Task: estimate the the study of doping limits (r²SCAN+rVV10, against HSE06's band edges) result for Cu2SnSeS2 (Cmc21).
Answer: n-type doping limit below the conduction-band bottom -0.13 eV and p-type doping limit above the valence-band top -0.52 eV

Q: What does the study of doping limits (r²SCAN+rVV10, against HSE06's band edges) give for GeSb2Te4 (R3m)?
A: The n-type doping limit below the conduction-band bottom is 0.619 eV and the p-type doping limit above the valence-band top is -0.13 eV.

Task: estimate the the study of doping limits (r²SCAN+rVV10, against HSE06's band edges) result for Sn₅Y₁₂S₂₈ (P1).
Answer: n-type doping limit below the conduction-band bottom 0.61 eV and p-type doping limit above the valence-band top 0.88 eV

Task: estimate the the study of doping limits (r²SCAN+rVV10, against HSE06's band edges) result for Zn₂MgTe₃ (Cc).
Answer: n-type doping limit below the conduction-band bottom 0.50 eV, p-type doping limit above the valence-band top -0.22 eV and lower doping limit -0.22 eV

Q: What does the study of doping limits (r²SCAN, against HSE06's band edges) give for PdNa₂Se₂ (Cmc2₁)?
A: The n-type doping limit below the conduction-band bottom is -0.17 eV and the p-type doping limit above the valence-band top is -0.53 eV.

Q: What does the study of doping limits (r²SCAN, against HSE06's band edges) give for CuIn2Se3Br (Cm)?
A: The n-type doping limit below the conduction-band bottom is 0.17 eV and the p-type doping limit above the valence-band top is -0.07 eV.

Q: What does the study of doping limits (r²SCAN+rVV10, against HSE06's band edges) give for ZnCu₂GeTe₃S (Cm)?
A: The n-type doping limit below the conduction-band bottom is 0.20 eV and the p-type doping limit above the valence-band top is -0.29 eV.

Task: estimate the the study of doping limits (r²SCAN, against HSE06's band edges) result for Mo₂Ba₃O₉ (R3̄c).
Answer: n-type doping limit below the conduction-band bottom -0.31 eV, p-type doping limit above the valence-band top 1.40 eV and lower doping limit -0.31 eV

Q: What does the study of doping limits (r²SCAN+rVV10, against HSE06's band edges) give for GaZnAgSe₃ (Cm)?
A: The n-type doping limit below the conduction-band bottom is 0.36 eV and the p-type doping limit above the valence-band top is -0.09 eV.

Task: estimate the the study of doping limits (r²SCAN+rVV10, against HSE06's band edges) result for ThTl₂Te₃ (P2₁/m).
Answer: n-type doping limit below the conduction-band bottom 0.15 eV and p-type doping limit above the valence-band top -0.33 eV

Q: What does the study of doping limits (r²SCAN, against HSE06's band edges) give for BiInSeS2 (P21/m)?
A: The n-type doping limit below the conduction-band bottom is 0.07 eV, the p-type doping limit above the valence-band top is 0.67 eV and the higher doping limit is 0.67 eV.

Task: estimate the the study of doping limits (r²SCAN, against HSE06's band edges) result for Tl₃BSe₃ (P2₁/m).
Answer: n-type doping limit below the conduction-band bottom 0.56 eV

Q: What does the study of doping limits (r²SCAN, against HSE06's band edges) give for Ga₃ZnON₃ (P1)?
A: The n-type doping limit below the conduction-band bottom is 0.12 eV and the p-type doping limit above the valence-band top is 2.17 eV.

Task: estimate the the study of doping limits (r²SCAN+rVV10, against HSE06's band edges) result for Sb₂TeS₂ (R3m).
Answer: n-type doping limit below the conduction-band bottom 0.51 eV and p-type doping limit above the valence-band top 0.42 eV

Q: What does the study of doping limits (r²SCAN, against HSE06's band edges) give for Mg2HgTe3 (Cc)?
A: The n-type doping limit below the conduction-band bottom is 0.18 eV and the p-type doping limit above the valence-band top is 0.22 eV.

Q: What does the study of doping limits (r²SCAN+rVV10, against HSE06's band edges) give for SnLi₂SiS₄ (I4̄2m)?
A: The n-type doping limit below the conduction-band bottom is 1.15 eV.